{"formula": "Ruddlesden-Popper Sr4Ti3O10 with 1 K for Sr and 1 Ta for Ti in 2 formula units", "case": "lowest arrangement found, stress-free, space group C2, the ideal Ruddlesden-Popper cell's axes a ≤ b, single domain at 0 K and fixed strain", "xc": "r2SCAN+rVV10 with PBEsol's Born charges and ε∞", "remark": "this method missed its lab check", "average total (electronic + ionic) dielectric constant": 76.0, "ε_s along a": 102, "zero-frequency dielectric constant for E ∥ b": 103, "static relative permittivity along the c axis": 23.1}